{"formula": "Nb2Ru", "sg": "P-3m1, no. 164", "xc": "r²SCAN", "formation energy per atom [eV/atom]": -0.28}
{"formula": "Sr2Au4Zn3Sn", "sg": "P-4m2, no. 115", "xc": "r²SCAN", "imaginary part of the interband dielectric function at 3 eV": 4.8, "imaginary part of the interband dielectric function at 5 eV": 5.1}